1. Au₂BaS₄Sn(010) surface (No. 23), 3.8 Å film: MS0 IP 5.94 eV
2. Ga5PSb4 (Imm2), (100) surface, 8.5 Å film: sX-LDA IP 5.15 eV
3. ordered Si₀.₅Ge₀.₂₅Sn₀.₂₅(100) surface (No. 42), 12.1 Å film, hydrogen-capped: optB86b-vdW IP 4.59 eV
4. Cs₃FH₂(001) surface (No. 71), 19.6 Å film: SCAN+rVV10 IP 3.18 eV